orthorhombic Sn2MgO3 in Cmc21; GGA-PBEsol; E_f: -1.76 eV/atom
tetragonal PbMg2PBr3 in P4/mmm; PBE+D3 (remark: doubtful: it includes the strain energy of another functional's geometry); E_f: -0.96 eV/atom
monoclinic VTa3O10 in Pm; SCAN (remark: doubtful: it includes the strain energy of another functional's geometry); E_f: -2.91 eV/atom
BAs, 2D sheet; PBE+D3(BJ); E_f: 0.56 eV/atom
trigonal GaIn3S4 in P3m1; PET-OMAD-S+D3(BJ) (machine-learned potential); E_f: -0.60 eV/atom
hexagonal MoW3S8 in P-6m2; LDA (remark: doubtful: it includes the strain energy of another functional's geometry); E_f: -1.13 eV/atom
trigonal GaIn7TeSe7 in P3m1; r²SCAN+rVV10 (remark: doubtful: it includes the strain energy of another functional's geometry); E_f: -0.60 eV/atom
LaBiFe2O6 in R32; GGA-PBEsol; E_f: -1.85 eV/atom